Calculations on dissociative electron attachment to gas-phase Hf(SiH3)4 forming SiH3⁻ and Hf(SiH3)3 with ωB97M-V//ωB97X-D3(BJ) (remark: not checked against measurements) yield a thermochemical onset at 0 K of 1.16 eV.